Computed values

Compound, Space group, Method, Remark, Alloy formation enthalpy from the Cmc21 parent compounds Na2S3 and Na2Se3 [meV atom⁻¹]
monoclinic ordered Na2Se0.5S2.5, "Cm, #8", HSE03, doubtful: it includes the strain energy of another functional's geometry, 3.813